First-principles data

Within r2SCAN meta-GGA, SrCuO₃ (Pm3̄m, cubic) is found to have a contrast of the reflectance between polarisations at 555 nm of 0 points. the NiMnAl₂O₆ (101̄4) surface (R3, rhombohedral) was studied in r2SCAN+U (remark: may be polar), where its surface energy equals 1.90 J/m².